Simulation summary

Ag2HgSnS2TeSe (space group P1, #1) was studied in r2SCAN, where its lowest optical phonon at the zone centre (negative if imaginary) equals 20.47 cm⁻¹. Within SevenNet-0 (machine-learned potential), SrCdS2O8 (space group R-3, #148) is found to have a lowest optical phonon at the zone centre (negative if imaginary) of 55.06 cm⁻¹.